According to r²SCAN+rVV10, one adsorbed Ru atom on an Au(100) substrate (remark: this method missed its lab check on barriers; the adatom is metastable, as it's lower once it enters or rearranges the surface) has a hopping diffusion barrier E_hop along the lowest-barrier direction of 1.147 eV and an exchange-mechanism migration barrier of the adatom at the surface of 0.271 eV.

According to RPBE, an adsorbed Cu monomer on N-modified Co(0001) (¼ ML N) (remark: not checked against measurements; the added element's arrangement is assumed) has a hopping diffusion barrier E_hop along the lowest-barrier direction of 0.117 eV.

According to PBEsol, Mo adatom on Ta(2 ML)/Mo(110), pseudomorphic (remark: not checked against measurements; the added element's arrangement is assumed) has a hopping diffusion barrier E_hop along the lowest-barrier direction of 0.474 eV.

At the r²SCAN+rVV10 level, a single Ru adatom on Cu(111) with Zr in a quarter of its top layer (remark: not checked against measurements; the adatom is metastable, as it's lower once it enters or rearranges the surface; the added element's arrangement is assumed) shows a hopping diffusion barrier E_hop along the lowest-barrier direction of 0.348 eV and an exchange-mechanism migration barrier of the adatom at the surface of 0.737 eV.

According to HSE06//r²SCAN+rVV10, an isolated Rh adatom on H-covered Si(111) (H bound 1:1 to the top-layer Si atoms) (remark: the same calculation in r2SCAN+rVV10 missed its lab check on barriers; it lies within the top layers, so is no ordinary adatom; may depend on the cell and k-mesh) has a hopping diffusion barrier E_hop along the lowest-barrier direction of 0.898 eV.

At the PBEsol level, a single Rh adatom on Rh(111) with Sn in a quarter of its top layer (remark: not checked against measurements; the added element's arrangement is assumed) shows a hopping diffusion barrier E_hop along the lowest-barrier direction of 0.321 eV.

At the PBEsol level, one adsorbed Co atom on an Pt(111) substrate (remark: the same calculation in r2SCAN+rVV10 missed its lab check on barriers) shows a hopping diffusion barrier E_hop along the lowest-barrier direction of 0.232 eV.

According to RPBE, a single W adatom on one pseudomorphic layer of Pd grown on Ru(0001) (remark: not checked against measurements; functionals disagree on its spin; the added element's arrangement is assumed) has a hopping diffusion barrier E_hop along the lowest-barrier direction of 0.159 eV and an exchange-mechanism migration barrier of the adatom at the surface of 0.490 eV.

At the PBEsol level, a single Ir atom adsorbed on Ir(100) (remark: the same calculation in r2SCAN+rVV10 missed its lab check on barriers) shows a hopping diffusion barrier E_hop along the lowest-barrier direction of 1.228 eV and an exchange-mechanism migration barrier of the adatom at the surface of 0.709 eV.

According to PBEsol, a single Mo adatom on the Ta(110) surface whose outermost layer is one-quarter Mg (remark: not checked against measurements; a lower route may have been missed; the adatom is metastable, as it's lower once it enters or rearranges the surface; the added element's arrangement is assumed) has a hopping diffusion barrier E_hop along the lowest-barrier direction of 1.698 eV and an exchange-mechanism migration barrier of the adatom at the surface of 1.147 eV.

According to rev-vdW-DF2, a single Cu adatom on bare TaC(100) (remark: the same calculation in r2SCAN+rVV10 missed its lab check on barriers) has a hopping diffusion barrier E_hop along the lowest-barrier direction of 0.159 eV.

According to RPBE, one adsorbed Sn atom on an Ag(111) substrate (remark: the same calculation in r2SCAN+rVV10 missed its lab check on barriers) has a hopping diffusion barrier E_hop along the lowest-barrier direction of 0.040 eV.